DFT results

TaSiC$_2$ (P6$_3$mc), neutral V$_{\mathrm{Si}}$ defect, 32-atom supercell, referenced to the pure elements by PET-MAD-S 1.6 (machine-learned potential) => energy of formation 3.33 eV
Cu$_3$Al (P4/mmm), neutral Al$_{\mathrm{Cu}}$ defect (site 2 of 2), Cu-rich environment, 32 atoms per supercell by DFT (PBEsol) (remark: doubtful) => energy of formation 0.92 eV
Ga4AsP3 (P-43m), neutral O interstitial, 32-atom cell, from the pure elements by DFT (PBEsol) (remark: doubtful: it includes the strain energy of another functional's geometry) => energy of formation -1.32 eV
ordered Mg$_{0.5}$Cd$_{0.25}$Zn$_{0.25}$Te (P1), neutral V$_{\mathrm{Zn}}$ defect (site 1 of 2), 32-atom supercell, referenced to the pure elements by MACE-MPA-0+D3(BJ) (machine-learned potential) => energy of formation 1.78 eV
ordered GaTe$_{0.25}$Se$_{0.5}$S$_{0.25}$ (P3m1), neutral Ga$_{\mathrm{Se}}$ defect (site 1 of 2), 32-atom supercell, referenced to the pure elements by PET-OMat-S (machine-learned potential) (remark: doubtful: it includes the strain energy of another functional's geometry) => energy of formation 2.75 eV
ordered SnS$_{0.5}$Se$_{0.5}$Te (P3m1), neutral V$_{\mathrm{Te}}$ defect (site 1 of 2), 24-atom supercell, referenced to the pure elements by DFT (LDA) => energy of formation 0.59 eV
GeSb$_2$Te$_4$ (R3m), neutral Te$_{\mathrm{i}}$ defect, 28-atom supercell, referenced to the pure elements by DFT (LDA) => energy of formation 2.48 eV
Pd6GeSi2 (P31m), neutral Pd vacancy (11-fold site), 27-atom cell, from the pure elements by LAK (remark: doubtful: it includes the strain energy of another functional's geometry) => energy of formation 1.20 eV
Ga$_2$Al$_2$GeO$_8$ (C2/m), neutral Ge$_{\mathrm{i}}$ defect, 26-atom supercell, referenced to the pure elements by DFT (PBEsol) => energy of formation 4.50 eV
ScN (I4/mmm), neutral V$_{\mathrm{N}}$ defect, (001) biaxial strain ε = +1.6%, 32-atom cell, N-rich limit by PET-OMat-S (machine-learned potential) => energy of formation 3.44 eV
WTaN2 (P-6m2), neutral W vacancy, 36-atom cell, from the pure elements by MACE-MPA-0 (machine-learned potential) => energy of formation 0.03 eV
Ruddlesden–Popper Sr$_3$Ir$_2$O$_7$ (Ccce), neutral V$_{\mathrm{Sr}}$ defect (8-fold site), 48-atom supercell, referenced to the pure elements by DFT (r2SCAN) => energy of formation 6.75 eV
TaNbO$_5$ (Pm), neutral V$_{\mathrm{Nb}}$ defect, 28-atom supercell, referenced to the pure elements by DFT (LDA) => energy of formation 16.24 eV
Ga$_2$S$_2$Te (I4$_1$md), neutral V$_{\mathrm{S}}$ defect, 40-atom supercell, referenced to the pure elements by DFT (PBE) => energy of formation 2.18 eV
AuAg$_3$Cu$_8$Sn$_4$ (Cm), neutral Au$_{\mathrm{Ag}}$ defect (next to 2 Ag, 1 Au, 5 Cu and 4 Sn), 32-atom supercell, referenced to the pure elements by DFT (r2SCAN) => energy of formation -0.22 eV
TaWS3Se (P3m1), neutral S vacancy (site 1 of 3), 24-atom cell, from the pure elements by SevenNet-l3i5 (machine-learned potential) (remark: doubtful: it includes the strain energy of another functional's geometry) => energy of formation 2.80 eV
Rh5PtB6 (R32), neutral Rh vacancy (site 2 of 2), 24-atom cell, from the pure elements by DFT (PBE) (remark: doubtful: it includes the strain energy of another functional's geometry) => energy of formation 2.46 eV
SnGe$_{10}$Si (Pm), neutral V$_{\mathrm{Ge}}$ defect (site 7 of 10), 24-atom supercell, referenced to the pure elements by PBEsol+D3(BJ) (remark: doubtful: it includes the strain energy of another functional's geometry) => energy of formation 1.59 eV
ordered Ta$_{0.5}$Nb$_{0.5}$N (P$\bar{6}$m2), neutral Nb$_{\mathrm{Ta}}$ defect, 36-atom supercell, referenced to the pure elements by DFT (PBEsol) => energy of formation -0.01 eV
ordered WS$_{1.5}$Se$_{0.5}$ (P$\bar{3}$m1), neutral V$_{\mathrm{W}}$ defect (next to 3 S and 3 Se), 36-atom supercell, referenced to the pure elements by DFT (LDA) (remark: doubtful: it includes the strain energy of another functional's geometry) => energy of formation 5.50 eV
C15 Mg$_2$La, neutral Mg$_{\mathrm{i}}$ defect, La-rich environment, 24 atoms per supercell by PET-OMat-S (machine-learned potential) => energy of formation 1.56 eV
NbRu2Al (Fm-3m), neutral Ru vacancy, 32-atom cell, from the pure elements by PET-MAD-S 1.6 (machine-learned potential) => energy of formation 2.21 eV
Cu, neutral O$_{\mathrm{i}}$ defect, 27-atom supercell, referenced to the pure elements by DFT (LDA) (remark: doubtful) => energy of formation -0.10 eV
ordered InP$_{0.125}$Sb$_{0.875}$ (P1), neutral V$_{\mathrm{Sb}}$ defect (site 5 of 7), 32-atom supercell, referenced to the pure elements by PET-OMat-S (machine-learned potential) => energy of formation 1.88 eV
dhcp Pd (P6$_3$/mmc), neutral V$_{\mathrm{Pd}}$ defect (site 1 of 2), 36-atom supercell, referenced to the pure elements by GFN1-xTB (tight binding) => energy of formation 0.86 eV
ordered SnSSe$_{0.5}$Te$_{0.5}$ (P3m1), neutral V$_{\mathrm{Te}}$ defect, 24-atom supercell, referenced to the pure elements by PBE+D3(BJ) => energy of formation 0.55 eV
Ir$_2$Pd (I4/mmm), neutral V$_{\mathrm{Ir}}$ defect, Pd-rich environment, 27 atoms per supercell by SevenNet-0 (machine-learned potential) => energy of formation 1.63 eV
half-Heusler TaFeSb, neutral Fe$_{\mathrm{Sb}}$ defect, 24-atom supercell, referenced to the pure elements by LAK (remark: doubtful: it includes the strain energy of another functional's geometry) => energy of formation 2.40 eV
ScGaN2 (P3m1), neutral Sc vacancy, 36-atom cell, from the pure elements by MACE-MPA-0 (machine-learned potential) => energy of formation 6.47 eV
CSi7 (P1), neutral Si-on-C antisite, under -0.75% of biaxial strain in the (001) plane (on the ordered crystal's own axes), 32-atom cell, C-rich by PET-OMat-S (machine-learned potential) => energy of formation -0.80 eV
B3N2P (P3m1), neutral B vacancy (next to 4 N), 24-atom cell, from the pure elements by DFT (PBE) (remark: doubtful: it includes the strain energy of another functional's geometry) => energy of formation 2.90 eV
ThRhSi$_3$ (I4mm), neutral Th$_{\mathrm{i}}$ defect, 25-atom supercell, referenced to the pure elements by DFT (PBEsol) => energy of formation 7.11 eV